First-principles data

Na$_2$LiOs$_2$O$_6$ (R-3)
functional: PBE
DOS near E$_F$ (about ±0.4 eV): 0.454 states/eV per atom
near-E$_F$ spin polarization: 13.09 %
highest spin magnetic moment among all atomic sites: 0.212 Bohr magnetons

NbW$_3$S$_7$Se (Pm), (001) biaxial strain, ε = +1%
functional: r2SCAN+rVV10
remark: doubtful: the average over energy may be far from the value at the Fermi level itself, and can even change the other way
DOS near E$_F$ (about ±0.4 eV): 0.217 states/eV per atom

ZrTiCr$_2$Fe$_2$ (Amm2), (010) biaxial strain, ε = -3%
functional: PBE
DOS near E$_F$ (about ±0.4 eV): 1.095 states/eV per atom
near-E$_F$ spin polarization: -0.70 %
highest spin magnetic moment among all atomic sites: 0.857 Bohr magnetons
strain energy: 20.85 meV per atom
mean in-plane stress σ$_∥$ (positive = tensile): -8.279 GPa

Fe$_2$GeS$_4$ (Fd-3m)
functional: optB88-vdW
DOS near E$_F$ (about ±0.4 eV): 0.473 states/eV per atom

CrTiTaN$_3$ (P3m1)
functional: PBEsol
remark: doubtful
DOS near E$_F$ (about ±0.4 eV): 0.776 states/eV per atom

Nb$_2$CN (Cmmm), Cmmm atomic arrangement
functional: WC
DOS near E$_F$ (about ±0.4 eV): 0.398 states/eV per atom

HfMo$_2$N$_3$ (P6$_3$/mmc)
functional: PBE
DOS near E$_F$ (about ±0.4 eV): 0.347 states/eV per atom

Hf$_3$VO$_8$ (C2/m)
functional: PBEsol
remark: doubtful
DOS near E$_F$ (about ±0.4 eV): 0.278 states/eV per atom
near-E$_F$ spin polarization: 99.17 %